Calculated properties

At the DFT-r2SCAN level, Ti3Cr3GaGe2 [Pnma] shows a volume of 15.2 Å³/atom.